Simulation summary

[transition-state theory on HSE06-D3(BJ)//r²SCAN+rVV10] amorphous HfO2 with 6.7 OH per nm², (cyclopentadienyl)tris(dimethylamido)zirconium adsorbed, 1.19 nm² cell, gas at 10 Pa (remark: not checked against measurements; includes a rearrangement of the surface; one patch of a glass that a learned potential made): log10 of the equilibrium fractional coverage by the intact molecule at 250 °C, ignoring reactions = -2.5
[transition-state theory on optB88-vdW//r²SCAN+rVV10] amorphous Al2O3 with 7.2 OH/nm², GaCl3 adsorbed on a full inhibitor layer of (dimethylamino)trimethylsilane (bound by SiMe3(NMe2) + H* → SiC3H9* + C2H7N; 2.7 per nm²), less one molecule per cell,, 1.11 nm² periodic slab, gas held at 10 Pa (remark: not checked against measurements; one patch of a glass that a learned potential made; the slab has a lower form; with estimated vibrations): log10 of the equilibrium fractional coverage by the intact molecule at 250 °C, ignoring reactions = 0.0
[transition-state theory on r²SCAN+rVV10] bare W(110), tris(dimethylamino)silane adsorbed on a full inhibitor layer of (dimethylamino)trimethylsilane (bound by SiMe3(NMe2) → SiC5H14N* + ½ H2; 2.0 per nm²), 1.48 nm² cell, gas at 10 Pa (remark: not checked against measurements; with estimated vibrations): log10 of the equilibrium fractional coverage by the intact molecule at 250 °C, ignoring reactions = -9.2
[transition-state theory on r²SCAN+rVV10] Cu (111), bare, H2O adsorbed on a full inhibitor layer of 2,2,6,6-tetramethyl-3,5-heptanedione (enol) (bound by Hthd → C11H19O2* + ½ H2; 1.3 per nm²), 1.48 nm² periodic slab, gas held at 10 Pa (remark: this method missed its lab check on layers' densities and losses; includes a rearrangement of the surface): log10 of the equilibrium fractional coverage by the intact molecule at 250 °C, ignoring reactions = -5.7
[transition-state theory on optB88-vdW//r²SCAN+rVV10] Ru(0001) with O adatoms occupying 25% of the hcp hollow sites in a (2×2) array, MoOCl4 adsorbed, 1.01 nm² periodic slab, gas held at 10 Pa (remark: not checked against measurements): log10 of the equilibrium fractional coverage by the intact molecule at 250 °C, ignoring reactions = 0.0
[transition-state theory on r²SCAN+rVV10] amorphous SiO2 with 4.1 OH/nm², tricarbonyl(trimethylenemethane)ruthenium adsorbed on a full inhibitor layer of trimethoxy(phenyl)silane (bound by SiPh(OMe)3 + H* → SiC8H11O2* + CH4O; 2.1 per nm²), 1.45 nm² periodic slab, gas held at 10 Pa (remark: not checked against measurements; one patch of a glass that a learned potential made; the slab has a lower form; with estimated vibrations): log10 of the equilibrium fractional coverage by the intact molecule at 250 °C, ignoring reactions = -7.9
[transition-state theory on rev-vdW-DF2//r²SCAN+rVV10] amorphous Si3N4 with 4.3 NH2 and 4.3 NH per nm², carrying the product of N-H* + Ru(EtCp)(dmpd) → N-Ru(EtCp)* + Hdmpd, H2 adsorbed, 1.16 nm² periodic slab, gas held at 10 Pa (remark: not checked against measurements; includes a rearrangement of the surface; one patch of a glass that a learned potential made; the precursor's own reaction is doubtful; the reference surface relaxed to a lower form; the slab has a lower form): log10 of the equilibrium fractional coverage by the intact molecule at 250 °C, ignoring reactions = -8.9
[transition-state theory on optB88-vdW//r²SCAN+rVV10] bare Mo(110), Mo(CO)6 adsorbed on a full inhibitor layer of pyridine (bound by pyridine → C5H4N* + ½ H2; 4.6 per nm²), less one molecule per cell,, 1.54 nm² cell, gas at 10 Pa (remark: not checked against measurements; it binds more strongly between the inhibitors; with estimated vibrations): log10 of the equilibrium fractional coverage by the intact molecule at 250 °C, ignoring reactions = -7.8
[transition-state theory on r²SCAN+rVV10] pristine TiN(100), bis(ethylbenzene)molybdenum adsorbed on a full inhibitor layer of butanethiol (bound by BuSH → C4H9S* + ½ H2; 5.6 per nm²), 1.78 nm² periodic slab, gas held at 10 Pa (remark: not checked against measurements; a structure isn't fully relaxed; its electronic state is in doubt; the reference layer relaxed to a lower form; with estimated vibrations): log10 of the equilibrium fractional coverage by the intact molecule at 250 °C, ignoring reactions = -9.7